rev-vdW-DF2//r2SCAN+rVV10 predicts that the ligand transfer F* + TiCl4 → Cl* + TiFCl3, which hands Cl to a top Ga atom (originally bonded to 3 F and 2 O) on fluorinated β-Ga₂O₃(010) with 11.6 F/nm² (in-plane supercell area: 1.37 nm2) (remark: r2SCAN+rVV10 missed its lab check on barriers; a higher saddle may lie on the way; a lower path may exist; the saddle may be that of another motion; the surface is metastable, as it has a lower form) has an activation barrier (from the adsorbed state) of 0.49 eV, a transition-state energy (relative to the separated reactants) of -0.65 eV, a reverse barrier (from the adsorbed products) of 0.82 eV and an overall barrier (largest rise from any state to a later one, desorption included) of 0.88 eV. r2SCAN+rVV10 gives an inhibitor layer of CF3COOH (bound by CF3COOH + OH* → C2O2F3* + H2O) on amorphous SiO₂ with a methylated surface, used as a model of SiOCH, having 2.8 Si-CH₃ and 1.4 OH per square nanometer (1.45 nm² periodic slab model) (remark: this method missed its lab check on layers' densities and losses; another form might fill its gaps; one patch of a glass that a learned potential made; the slab may have a lower form; this layer may not form) a saturation coverage (until sites run out or further molecules gain over 0.5 eV less than the first) of 0.7 molecules per nm². PBE0-D3(BJ)//ωB97X-D3(BJ) gives gaseous RhS2 (name: rhodium disulfide) (remark: not checked against measurements; a ground state's spin is unsure; a species has a lower, rearranged form) an adiabatic ionization energy (the cation is rearranged) of 7.11 eV and a vertical electron affinity of 2.61 eV. LAK + Landauer transport gives Si substituting for Co at the asymmetric 61.9° grain boundary (1 -5 5)/(-7 -1 1) (Σ17) in fluorite CoSi2 (lowest arrangement found, 1.98 antisite atoms per nm²) (remark: the same calculation in r2SCAN missed its lab check on pure metals' clean boundaries; a lower structure may exist; may not be converged) a specific resistance of 1.69 fΩ m², a mean electron reflection probability (incident from the (1 -5 5) grain) of 57.5 %, a mean electron reflection probability (incident from the (-7 -1 1) grain) of 56.9 % and a Landauer conductance per area of 0.3378 ×10¹⁵ S/m². ωB97X-D3(BJ) predicts that gaseous RhOI2 (name: diiodooxorhodium) has a Rh-O distance of 1.629 Å, a Rh-I distance (center to ligand) of 2.480 Å, a I-Rh-I angle of 113 degrees and a I-Rh-O angle of 124 degrees. HSE06 hybrid DFT gives orthorhombic In₄NiSr (space group Cmcm) (relaxed using the r2SCAN functional, a the shortest axis and b the longest) a product ρλ of resistivity and mean free path (constant mean free path, along a) of 12.0 ×10⁻¹⁶ Ω m², a product ρλ of resistivity and mean free path (constant mean free path, along b) of 23.3 ×10⁻¹⁶ Ω m², a product ρλ of resistivity and mean free path (constant mean free path, along c) of 17.7 ×10⁻¹⁶ Ω m² and a product ρλ of resistivity and mean free path (constant mean free path, from the conductivity's mean over directions) of 16.4 ×10⁻¹⁶ Ω m². harmonic transition-state theory on r2SCAN+rVV10//rev-vdW-DF2 gives cyclo[CCCH₂CHCHCHCHCH₂]_ads → cyclo[CCCH₂CHCHCHCHCH]_ads + H_ads at the Al/Ir-terminated IrAl(110) surface (remark: the same calculation in rev-vdW-DF2 missed its lab check on barriers) a log10 of the forward rate constant in s⁻¹ (200 °C) of -3.4, a log10 of the forward rate constant in s⁻¹ (300 °C) of -0.4, a log10 of the forward rate constant in s⁻¹ (400 °C) of 1.7 and a log10 of the backward rate constant in s⁻¹ (300 °C, per site at unit coverages) of -0.3. r2SCAN+rVV10 predicts that a free-standing (111) film of 5 cation layers cut from monoclinic (P21/c) ZrO2 (in-plane lattice relaxed, with areas as cut, bare) (remark: this method missed its lab check) has a change from the bulk in the spacing between cation layers 1 and 2 (counted from the surface, mean of both faces) of 0.7 % and a change from the bulk in the spacing between cation layers 2 and 3 (counted from the surface, mean of both faces) of 1.5 %.